DFT results

[r2SCAN with HSE06 band edges] BaNdGaO4 [P212121], Nd vacancy (remark: 4f levels left out): (2-/3-) thermodynamic transition level above the valence band edge = 1.79 eV, (2-/3-) thermodynamic transition level below the conduction band edge = 3.68 eV